Ag2Ni3Sn2 (C2/m), (001) surface, 14.9 Å film by PBEsol → N(E) within ~0.2 eV of EF 0.652 states/eV per atom
Au, (110)-oriented film, ~13 Å thick, outermost Au replaced by Ag by PBEsol → N(E) within ~0.2 eV of EF 0.276 states/eV per atom
Cu, (001)-oriented film, ~7 Å thick, outermost Cu replaced by Al by PBE → N(E) within ~0.2 eV of EF 0.484 states/eV per atom
Nb-Mn compound Nb2Mn (P-3m1) by PBE → N(E) within ~0.2 eV of EF 0.788 states/eV per atom, Fermi-surface average of vF 4.660 10⁵ m/s, isotropic shear modulus μ (Hill approximation) 64.52 GPa, VRH Young's modulus 173.9 GPa, C11 277.3 GPa, C12 153.7 GPa
La2PI2 (P-3m1), ultrathin sheet, thickness 1 layer by PBE+D3(BJ) → N(E) within ~0.2 eV of EF 0.368 states/eV per atom
zirconium titanium niobium nitride Zr2TiNbN4 (C2/m) by PBEsol → N(E) within ~0.2 eV of EF 0.382 states/eV per atom
Ru-Ni compound Ru3Ni (Cmc21), (110) face, 9.0 Å thick film by r2SCAN → N(E) within ~0.2 eV of EF 1.391 states/eV per atom
manganese arsenide MnAs (Pnma), (100) face, 8.1 Å thick film by PBE → N(E) within ~0.2 eV of EF 0.614 states/eV per atom, spin polarization near the Fermi level -17.50 %, highest spin magnetic moment among all atomic sites 3.193 Bohr magnetons
CaSiTe3 (R3m) by rev-vdW-DF2 → N(E) within ~0.2 eV of EF 0.715 states/eV per atom
cerium iron silicide CeFeSi (P4/nmm), (100) face, 6.0 Å thick film by PBEsol (remark: doubtful: the average over energy may be far from the value at the Fermi level itself, and can even change the other way) → N(E) within ~0.2 eV of EF 1.169 states/eV per atom
fcc La (Fm-3m) by PBEsol → N(E) within ~0.2 eV of EF 1.774 states/eV per atom, Fermi-surface average of vF 4.564 10⁵ m/s
Co-Pt compound CoPt, (001)-oriented film, thickness ≈ 9 Å, indexed as {10-10} in the underlying hexagonal cell, Fe substituted for the outermost Pt by PW91 → N(E) within ~0.2 eV of EF 0.943 states/eV per atom, spin polarization near the Fermi level -62.05 %, highest spin magnetic moment among all atomic sites 2.916 Bohr magnetons
B2 PdIn, (110) face, 13.8 Å thick film by PBEsol → N(E) within ~0.2 eV of EF 0.417 states/eV per atom
BaNi2As2 (C2/m), (001) surface, 7.9 Å film by PBE → N(E) within ~0.2 eV of EF 0.515 states/eV per atom
titanium silicide TiSi (Cmmm), (010) face, 4.1 Å thick film by PBE → N(E) within ~0.2 eV of EF 0.511 states/eV per atom
yttrium boride YB4 (P4/mbm), (100) face, 7.1 Å thick film by r2SCAN (remark: doubtful) → N(E) within ~0.2 eV of EF 0.183 states/eV per atom
TaNbTc2, (110) film, about 9 Å thick, with Hf for the outermost Ta by PBEsol (remark: doubtful) → N(E) within ~0.2 eV of EF 0.898 states/eV per atom
iron nickel boride FeNiB2 (Pmn21), (100) face, 6.1 Å thick film by PBE (remark: doubtful) → N(E) within ~0.2 eV of EF 0.474 states/eV per atom
platinum palladium germanide PtPdGe2 (Pmc21) by AM05 → N(E) within ~0.2 eV of EF 0.243 states/eV per atom
SnCu, (10-10) film, about 7 Å thick by AM05 (remark: doubtful) → N(E) within ~0.2 eV of EF 0.478 states/eV per atom
ordered Sn0.5Ge0.5 (Fmmm) by PBE → N(E) within ~0.2 eV of EF 0.382 states/eV per atom, Fermi-surface average of vF 9.080 10⁵ m/s
Ga2NAs (P3m1) by rSCAN → N(E) within ~0.2 eV of EF 0.115 states/eV per atom
IrO2 (P42/mnm), (110) surface, 12.6 Å film by PBEsol → N(E) within ~0.2 eV of EF 0.604 states/eV per atom
4H-Ag, (10-10) face, 4.9 Å thick film by SCC-DFTB (tight binding) (remark: doubtful) → N(E) within ~0.2 eV of EF 0.282 states/eV per atom